Computed values

compound	symmetry	system	functional	remark	result	expt.
Ti₃IrPdIn₃	P6̄, #174	-	PET-MAD-S 1.6 (machine-learned potential)	-	shear modulus (Hill average) 55.38 GPa; Young's modulus (Hill average) 144.0 GPa; elastic constant C11 188.7 GPa; elastic constant C12 79.90 GPa; elastic constant C13 91.99 GPa; elastic constant C33 178.1 GPa	-
VZn₃	Fm3̄m, #225	-	HSE06	without LO-TO splitting	highest zone-center phonon frequency 223 cm⁻¹	-
In₂Ga₅As₇	R3m, #160	-	AM05	-	calculated band gap 0.00 eV	-
CuO (cupric oxide)	P4₂/mmc, #131	-	LDA	-	formation energy -0.81 eV per atom	CuO (C2/c): formation enthalpy -156.06 kJ/mol (298 K)
BaCa₂LaIr	P4/mmm, #123	-	MS-B86bl	doubtful: it includes the strain energy of another functional's geometry	formation energy -0.20 eV per atom	-
double perovskite Ba2YSbO6	Fm-3m	-	DSH	-	calculated smallest direct gap 7.074 eV	-
BeMgZn₂S₄	P4̄2m, #111	-1.5% (100) biaxial strain	MS1	-	energy relative to the unstrained cell 3.145 meV/atom; mean in-plane stress, positive in tension -1.639 GPa	-
ordered In₀.₂Ga₀.₈P₀.₈Sb₀.₂	Cm, #8	-	r2SCAN	-	volume 22.8 Å³ per atom	-
MgCu₂SiSe₄	Pmn2₁, #31	+2.4% uniaxial strain parallel to [010]	r2SCAN+D3(BJ)-ATM	-	energy relative to the unstrained cell 2.612 meV/atom; uniaxial stress, positive in tension 1.618 GPa	-
Mo₂RuAl	P4mm, #99	-	optB88-vdW	doubtful: it includes the strain energy of another functional's geometry	formation energy -0.14 eV per atom	-
InAl₂P₂Sb	I4̄m2, #119	-	r2SCAN	-	mean electron effective mass 0.38 electron masses	-
monoclinic tungsten diphosphide	-	-1.5% (100) biaxial strain	r2SCAN+SOC	-	density of states within about 0.2 eV of the Fermi level 0.265 states/eV per atom	-